Calculated properties

## Li2In4GaAlSb4Te4 in P-42m
r2SCAN+rVV10 results
total magnetic moment per atom: 0.00 μB per atom

## Al₂Y₂C₃ in #166
DFT (r2SCAN) results
bulk modulus: 144 GPa

## W₃Mg₄TeO₁₆(001) slab in #3
DFT (r2SCAN) results
surface formation energy: 1.95 J/m^2

## InP2O2N3 in Cm, (021) surface
DFT (r2SCAN) results
remark: may be polar
surface formation energy: 1.36 J/m^2

## Tl3Si26 in P3m1
r2SCAN+rVV10 results
computed electronic band gap: 0.00 eV

## Sr4Cd2As2Se3 in P63/mmc
r2SCAN+rVV10 results
enthalpy of formation: -1.64 eV/atom

## Rb₃BAs₂ in #71
r2SCAN+rVV10 results
D_calc: 3.35 g cm⁻³
signed distance to the hull of all other phases (positive above): 19 meV atom⁻¹
cohesive energy: 2.97 eV/atom
expt.: Rb3BAs2 (monoclinic, C2/c): density = 3.334 g/cm³ (single crystal, X-ray density)

## NbCo4In in F-43m, elements: metals
DFT (r2SCAN) results
minimum anti-site pair energy: 0.10 eV

## SnZr₂ in #62
DFT (r2SCAN) results
mean atomic volume: 22.3 Å³ per atom

## Zr2N2Po in P21/m, elements: metals
r2SCAN+rVV10 results
remark: another defect is cheaper
minimum anti-site pair energy: 9.61 eV

## WRbO₃(211) slab in #221
r2SCAN+rVV10 results
work function: 2.73 eV

## Sc₂CsSi₂Te₂ in #164
DFT (r2SCAN) results
D_calc: 4.75 g cm⁻³
cohesive energy: 4.17 eV/atom
electronic density of states at the Fermi level N(EF): 0.204 per eV per atom

## Ga₃TlAs₄ in #121
r2SCAN+rVV10 results
total magnetic moment per atom: 0.00 μB per atom

## Re₄TiSi₅ in #65
DFT (r2SCAN) results
bulk modulus: 262 GPa

## Zr₂CrMgN₄ in #119
DFT (r2SCAN) results
total magnetic moment per atom: 0.35 μB per atom

## Ru3Zn2Si in P-3m1
DFT (r2SCAN) results
bulk modulus: 225 GPa